DFT results

Q: What does r2SCAN+rVV10 give for an isolated slab with 6 metal-atom layers built from bulk antipolar Pbca Hf₀.₅Zr₀.₅O₂ in the (001) orientation (indexed on a 10.0 × 5.2 × 5.1 Å cell, Hf and Zr in alternate planes, bare, doped with 1 La for Hf and 1 interstitial H per 53 Å² cell, dopants in the outermost cation layer) (remark: not checked against measurements; includes a lasting rearrangement of the host)?
A: The site-averaged lanthanum effective coordination number is 5.1, the mean La–ligand bond length is 2.421 Å, the average Bader effective charge of La is 2.20 e, the shortest La–H distance is 2.74 Å and the mean per-bond change in bond vector at large distances from the dopants is 0.01 Å.

Task: estimate the r2SCAN+rVV10 result for a Pca2_1 HfO₂ (111) slab in vacuum (6 cation layers) (polar axis c, with 1 × (OH⁻ added on the positive face and H⁺ added on the negative face), doped with 1 La for Hf and 1 interstitial H per 45 Å² cell, dopants in the outermost cation layer at the polarization's negative face) (remark: not checked against measurements).
Answer: site-averaged lanthanum effective coordination number 6.4, mean La–ligand bond length 2.438 Å, average Bader effective charge of La 2.21 e, shortest La–H distance 3.26 Å and mean per-bond change in bond vector at large distances from the dopants 0.00 Å